Calculated properties

When SrHOF (P63mc) (+1.5% shear strain between [1-100] and [11-20]) is calculated with DFT-PBEsol, the electron effective mass m* is 0.49 m0.
When In<sub>2</sub>HfBr<sub>2</sub>I<sub>4</sub> (C2/m) ((100) biaxial strain, ε = -3%) is calculated with DFT-HSE06, the calculated band gap is 2.66 eV.